| compound | symmetry | case | theory | density of electronic states g(E) within roughly 0.2 eV on either side of the Fermi level [states/eV per atom] |
|---|---|---|---|---|
| rhombohedral PbSiGe2 | R3m | ε_[0001] = +0.8%, uniaxial | LAK | 0.115 |